Computed values

At the HSE06+D3(BJ)//r²SCAN+rVV10 level, 6 Zn atoms clustered on an α-cristobalite SiO2(101) surface having 4.9 single surface hydroxyls (one OH per Si) per nm² (minimum-energy configuration found, non-reacted with the surface) (remark: the same calculation in r2SCAN+rVV10 missed its lab check) shows an energy gain per atom on clustering of isolated adatoms (positive if clustering is favourable) of 0.10 eV, a per-atom atomization energy of the supported cluster, to free atoms and the bare surface of 0.39 eV and an E_frag (4 + 2 atoms, fragments adsorbed) of 0.19 eV. At the r2SCAN level, Au_i at the undissociated 60° dislocation core in cubic Si in Fd-3m (Burgers vector 1/2⟨110⟩, line along ⟨110⟩, glide plane (111), core structure: glide set, with a 5/7 ring and its core atoms paired along the line, one defect per 15.4 Å of line) (remark: this method missed its lab check; the clean dislocation would itself be charged) shows a segregation energy to the dislocation for charge state +1, sign chosen so that positive means attraction of 1.91 eV. According to r2SCAN, an extra Hf atom in amorphous Ni50Zr50 (relaxed from the largest voids, mean over sites) (remark: a learned potential made the glass) has an atoms-in-molecules (AIM) charge on Hf in its relaxed site of 0.95 e, an atomic volume of Hf at its relaxed site from Bader analysis of 17.0 Å³, a local magnetic moment of Hf in the relaxed position of 0 μ_B and a relaxed NN distance around Hf of 2.48 Å. At the PBEsol on r²SCAN+rVV10 geometries level, a freestanding ZrO2 membrane with (011) faces and 8 cation layers, derived from the polar oIII polymorph (Pca2_1) (c as polar axis, positive polar surface functionalized with OH⁻ and negative one with H⁺, areal density 2 per 38 Å² each) (remark: not checked against measurements; includes the effect of the field from its faces' net charge; the bare film is only metastable; it may have no barrier to the lower form; only metastable) shows an E(products) − E(reactants) per pair of charges put on the faces when the bare slab takes up H2O of -1.590 eV.